Calculated properties

Calculations on a rhodium substitutional on indium in orthorhombic indium(II) sulfide (No. 58) (dopant: Rh, 12.5%) with r²SCAN yield a theoretical electronic gap between occupied and empty levels of 0.000 eV.